compound  symmetry  system  theory  remark  substitution energy [eV]
γ-molybdenum monocarbide  -  Co(Mo), sublattice concentration 1/18  r²SCAN  -  2.77
Hf2NiSi3  Fmmm  Ge substituting for Si (site 1 of 2), 1 in 18  HSE06  -  0.64
RbAcIn2Br6  R3, #146  Zn(In) (site 1 of 2), sublattice concentration 1/6  PET-OMat-S (machine-learned potential)  -  1.52
Nb6CP2  C2/m, #12  Ta(Nb) (14-fold site), sublattice concentration 1/18  MACE-MPA-0 (machine-learned potential)  -  0.06
SrCaCu2As2  P-3m1, #164  Te(As), sublattice concentration 1/8  HSE06  doubtful: it includes the strain energy of another functional's geometry  0.71
VSn3S6Se2  P2/m  Pb substituting for Sn (site 2 of 3), 1 in 6  MACE-MPA-0 (machine-learned potential)  doubtful: it includes the strain energy of another functional's geometry  0.70
K2BaThS4  P2/m, #10  La(Th), sublattice concentration 1/4  r²SCAN  -  1.82
BaCoSO  P21/m, #11  La(Ba), sublattice concentration 1/8  HSE06  -  -0.20